Calculated properties

| compound | space group | functional | real part of the dielectric function at 633 nm | ε″(633 nm) |
|---|---|---|---|---|
| PdCu₂Ag | P4/mmm, tetragonal | r2SCAN | -9.4 | 15 |